Compound & Symmetry & Method & Cohesive energy with spin-orbit coupling [eV/atom] \\
\hline
C7H13Cl2N3OPt & P-1 & r2SCAN+rVV10 & 4.39 \\